Computed values

Compound	Space group	System	Theory	Remark	Result
(100) ordered In0.5Ga0.5P surface	Pmn2_1, #31	8.0 Å film	PBE	-	electron affinity 3.7 eV
TiMoSe4	P-6m2	neutral Ti vacancy, 24-atom cell	PBE+D3(BJ)	doubtful	density of states within about 0.4 eV of the Fermi level 0.277 states/eV per atom
LaBiAl2O6	P4_2/mcm, #132	-	PBEsol	-	formation energy -2.8 eV/atom
LuNiBi	I-4m2, #119	Pb incorporated on the Bi sublattice (PbBi), under -1% of biaxial strain in the (001) plane, 1 in 8	PBEsol	-	lattice constant a 4.413 Å; lattice constant c 6.360 Å; mean distance from the doped site to its 4 nearest neighbours 2.729 Å; change in volume per atom 0.204 %
(11-20) Na6SiTe surface	P-6m2, #187	10.6 Å film	PBE	-	surface energy 0.2 J/m2
(100) ordered ZrSi0.5Ge0.5 surface	Pmn2_1, #31	5.7 Å film	LDA	-	density of states within about 0.2 eV of the Fermi level 0.419 states/eV per atom
GeCu2O4	Fddd	Sb substituting for Cu, 1 in 8	PBE+D3(BJ)+U	doubtful: the moment doesn't fit the electron count, so bands are partly filled on this k-mesh	net spin moment of the cell 0.571 μB; largest spin moment on one atom 0.676 μB
NaLiGeTeO6	R3, #146	-	PBEsol+D3(BJ)	doubtful: it includes the strain energy of another functional's geometry	formation energy -1.7 eV/atom
NiGa2S4	P-3m1	-	PBE+D3(BJ)	not the ground state	magnetic moment 0.3 μB/atom
CoZn	P63/mmc	(10-10) surface, 9.0 Å film	PBE	-	mean distance to the nearest neighbour 2.466 Å; distance between the film's outermost nuclei 7.379 Å; shortest distance between two atoms 2.344 Å
(10-10) Mg2ZnO3 surface	P-3m1, #164	10.4 Å film	PW91	doubtful: it includes the strain energy of another functional's geometry	surface energy 2.5 J/m2
Ti3AlN4	P-43m, #215	-	r²SCAN	-	calculated band gap 0.0 eV
(100) C38-type MnAlGe surface	-	9.6 Å film	PBEsol	-	mean distance to the nearest neighbour 2.473 Å; distance between the film's outermost nuclei 7.993 Å; shortest distance between two atoms 2.430 Å
ordered Cd0.5Zn0.5Te	P3m1, #156	Cu incorporated on the Zn sublattice (CuZn) (site 3 of 3), 1 in 9	r²SCAN	-	lattice constant a 4.453 Å; lattice constant c 22.07 Å; mean distance from the doped site to its 4 nearest neighbours 2.618 Å; change in volume per atom -0.844 %
HfZrO4	P21/c	(001) surface, 10.8 Å film	MACE-MPA-0 (machine-learned potential)	-	surface energy 1.3 J/m2
Ga6Te3Se2S	-	two-dimensional crystal	HSE06	-	calculated band gap 2.0 eV